Calculated properties

DFT-PBEsol run on Ba2ZnF6 (space group I4/mmm, tetragonal), -1% biaxial strain in the (110) plane finished: electron band mass = 0.56 m0
TPSS run on Na2Au2SeS5 (space group C2, monoclinic) (remark: doubtful) finished: electron band mass = 0.62 m0
DFT-PBEsol run on Ca2HgC3N6 (space group C2/m, monoclinic) finished: electron band mass = 1.32 m0
DFT-HSE06 run on Mg3Cd2ZnO6 (space group P3m1, trigonal) finished: electron band mass = 0.40 m0
AK13 run on NaLiMgZrSe4 (space group P2/m), -0.5% uniaxial strain along [100] (remark: doubtful) finished: electron band mass = 0.67 m0
DFT-HSE06 run on Be2AlGaSi2N6 (space group P1) finished: electron band mass = 0.38 m0
r²SCAN+D3(BJ) run on C8H10 (space group P21/c, monoclinic) finished: electron band mass = 2.09 m0
r²SCAN+D3(BJ) run on SrAt2 (strontium astatide) (space group P-3m1, trigonal) finished: electron band mass = 0.23 m0